Os4Sb4Te3S (P1) by B3LYP (remark: doubtful: it includes the strain energy of another functional's geometry) → energy of mixing from OsSbTe and OsSbS in the P21/c structure 41.28 meV/atom